When a neutral oxygen interstitial (O(i)) in Mo6PtAl (P-4m2) (32 atoms per supercell) is calculated with HISS, the D(E) averaged from about 0.4 eV below to about 0.4 eV above EF is 0.447 states/eV per atom.